Simulation summary

* H3SiO4⁻ anion in water, singlet, protonated at O ×3; ligand, in any protonation state: silicate: B3LYP-D4/C-PCM with no outer waters r(O–H) for the most positive H 0.968 Å, vibrational ZPE 118.1 kJ mol⁻¹
* dication [Ru(C2H6NO)(H2O)4]²⁺ in water, octahedral, doublet, ligand bound by 1 alcohol O and 1 amine N; ligand, in any protonation state: ethanolamine: B3LYP-D4/C-PCM with no outer waters r(O–H) for the most positive H 0.973 Å, vibrational ZPE 506.8 kJ mol⁻¹, number of atoms coordinated to Ru 6
* aqueous [Fe(C2H7NO)(H2O)5]³⁺, octahedral, sextet, ligand bound by 1 alcohol O, protonated at amine N; ligand, in any protonation state: ethanolamine: B3LYP-D4/C-PCM with no outer waters r(O–H) for the most positive H 0.972 Å, vibrational ZPE 597.4 kJ mol⁻¹, number of atoms coordinated to Fe 6
* aqueous [Sn(H2PO4)(OH)3(H2O)2], octahedral, singlet, ligand bound by 1 phosphoryl O, protonated at phosphoryl O ×2; ligand, in any protonation state: phosphate: B3LYP-D4/C-PCM with no outer waters r(O–H) for the most positive H 0.974 Å, vibrational ZPE 338.0 kJ mol⁻¹, number of atoms coordinated to Sn 6